{"formula": "RuPtPdNi", "sg": "Pmmm", "case": "shear strain of +4.5% between the [001] and [010] directions", "xc": "PW91", "remark": "doubtful", "mean Fermi velocity [10⁵ m/s]": 2.793}
{"formula": "thallium phosphide (TlP)", "sg": "Pm-3m", "xc": "DFT (PBEsol)", "remark": "doubtful", "mean Fermi velocity [10⁵ m/s]": 9.273}
{"formula": "CoFe", "sg": "R-3m", "xc": "DFT (PBEsol)", "mean Fermi velocity [10⁵ m/s]": 2.676, "largest spin moment on one atom [μB]": 2.237, "Drude plasma energy (mean over directions) [eV]": 6.005, "Drude plasma energy (in the basal plane) [eV]": 6.158, "Drude plasma energy (along c) [eV]": 5.687, "resistivity times mean free path, ρλ (along c) [10⁻¹⁶ Ω m²]": 6.706, "lab value": "CoFe (Pm-3m): ordered moment = 2.9 μB (for Fe, ordered alloy, neutron diffraction and magnetometer)"}
{"formula": "CsCl-type IrAl", "xc": "AM05", "mean Fermi velocity [10⁵ m/s]": 4.574}
{"formula": "Pd2AgCu", "sg": "Fm-3m", "xc": "DFT-LDA", "mean Fermi velocity [10⁵ m/s]": 3.139}
{"formula": "LuIn₃", "sg": "Pm-3m", "xc": "r2SCAN meta-GGA", "remark": "doubtful", "mean Fermi velocity [10⁵ m/s]": 7.532}
{"formula": "NiAg", "sg": "Cmmm", "xc": "revPBE", "mean Fermi velocity [10⁵ m/s]": 3.096, "largest spin moment on one atom [μB]": 0.297}
{"formula": "platinum ditelluride (PtTe₂)", "sg": "P-3m1", "case": "under biaxial strain of +1% in the (10-10) plane", "xc": "rev-vdW-DF2", "remark": "doubtful", "mean Fermi velocity [10⁵ m/s]": 4.987}
{"formula": "titanium mononitride (TiN)", "sg": "P6₃/mmc", "case": "constrained to the ZrN lattice", "xc": "revTPSS", "remark": "doubtful", "mean Fermi velocity [10⁵ m/s]": 2.970}
{"formula": "AuCu3-type YSn₃", "case": "-1.2% [111] uniaxial strain", "xc": "optB88-vdW", "mean Fermi velocity [10⁵ m/s]": 6.654, "energy relative to the unstrained cell [meV/atom]": 0.567, "uniaxial stress, positive in tension [GPa]": -0.629}
{"formula": "Cu₂BiCl", "sg": "R3m", "xc": "RPBE", "remark": "doubtful", "mean Fermi velocity [10⁵ m/s]": 7.179}
{"formula": "YSc", "sg": "P-6m2", "case": "under biaxial strain of +1.2% in the (0001) plane", "xc": "DFT (PBE)", "remark": "doubtful", "mean Fermi velocity [10⁵ m/s]": 2.443}
{"formula": "TaCo", "sg": "Pm-3m", "xc": "SCAN", "remark": "not the ground state", "mean Fermi velocity [10⁵ m/s]": 4.871, "spin polarisation near the Fermi level [%]": 28.85, "largest spin moment on one atom [μB]": 1.608}
{"formula": "TiSSe", "sg": "R3m", "xc": "LDA (VWN)", "mean Fermi velocity [10⁵ m/s]": 2.091}
{"formula": "tantalum mononitride (TaN)", "sg": "Fm-3m", "case": "constrained to the ZrN lattice", "xc": "PBE+SOC", "remark": "doubtful", "mean Fermi velocity [10⁵ m/s]": 8.276}
{"formula": "AIS (AgInS₂)", "sg": "P3m1", "case": "constrained to the AgInSe₂ lattice", "xc": "RPBE", "remark": "doubtful", "mean Fermi velocity [10⁵ m/s]": 2.233}
{"formula": "SbSe₃", "sg": "P4/mmm", "case": "shear strain of +5.4% between the [001] and [100] directions", "xc": "r2SCAN meta-GGA", "remark": "doubtful", "mean Fermi velocity [10⁵ m/s]": 10.77}
{"formula": "WNb₂", "sg": "P-3m1", "case": "under biaxial strain of +1% in the (0001) plane", "xc": "DFT (PBE)", "remark": "doubtful", "mean Fermi velocity [10⁵ m/s]": 4.752}
{"formula": "C1b MnCoSb", "xc": "DFT (PBE)", "mean Fermi velocity [10⁵ m/s]": 2.409, "largest spin moment on one atom [μB]": 3.107}
{"formula": "rocksalt europium monosulfide", "sg": "Fm-3m", "case": "-0.8% [111] uniaxial strain", "xc": "DFT (PBE)", "mean Fermi velocity [10⁵ m/s]": 1.461, "largest spin moment on one atom [μB]": 6.562, "energy relative to the unstrained cell [meV/atom]": 0.473, "uniaxial stress, positive in tension [GPa]": -0.597}
{"formula": "TiFe", "sg": "Pm-3m", "case": "under 8 GPa", "xc": "WC", "mean Fermi velocity [10⁵ m/s]": 4.370, "Drude plasma energy (mean over directions) [eV]": 3.842, "resistivity times mean free path, ρλ (mean over directions) [10⁻¹⁶ Ω m²]": 19.02}
{"formula": "Heusler FeCo₂Ge", "xc": "r2SCAN meta-GGA", "mean Fermi velocity [10⁵ m/s]": 9.886, "largest spin moment on one atom [μB]": 3.094}
{"formula": "PtCoO₂", "sg": "R-3m", "case": "under 6 GPa", "xc": "WC", "mean Fermi velocity [10⁵ m/s]": 6.979}
{"formula": "InAlNSb", "sg": "R3m", "xc": "AM05", "remark": "doubtful", "mean Fermi velocity [10⁵ m/s]": 4.208}
{"formula": "AuBiO₂", "sg": "P4mm", "xc": "LDA (VWN)", "mean Fermi velocity [10⁵ m/s]": 2.298}
{"formula": "Hf₂GaAl", "sg": "Cmmm", "case": "under biaxial strain of +2% in the (010) plane", "xc": "DFT (PBE)", "remark": "doubtful", "mean Fermi velocity [10⁵ m/s]": 4.281}
{"formula": "SnBi", "sg": "Fm-3m", "xc": "DFT-LDA", "remark": "doubtful", "mean Fermi velocity [10⁵ m/s]": 13.43}
{"formula": "rocksalt silver monofluoride", "case": "under biaxial strain of -0.5% in the (110) plane", "xc": "DFT (PBE)", "mean Fermi velocity [10⁵ m/s]": 2.109}
{"formula": "hcp strontium", "xc": "rev-vdW-DF2", "remark": "doubtful", "mean Fermi velocity [10⁵ m/s]": 3.018}
{"formula": "GaYN2", "sg": "P4/mmm", "xc": "DFT-LDA", "mean Fermi velocity [10⁵ m/s]": 3.267}
{"formula": "L12 Pd₃Au", "xc": "DFT (PBE)", "remark": "doubtful", "mean Fermi velocity [10⁵ m/s]": 2.462}
{"formula": "CuTa", "sg": "Cmcm", "xc": "DFT (PBEsol)", "remark": "doubtful", "mean Fermi velocity [10⁵ m/s]": 3.413}